Crystal; Symmetry; Theory; Energy of mixing from Cd2GeSiP4 and Hg2GeSiP4 in the I-4 structure [meV/atom]; Hole mass (harmonic mean over directions) [m_e]; Shear modulus (Hill average) [GPa]; Young's modulus (Hill average) [GPa]; Elastic constant C11 [GPa]; Elastic constant C12 [GPa]
CdHgGeSiP4; I-4, no. 82; LDA; -0.101; 0.237; 42.48; 109.6; 128.6; 68.66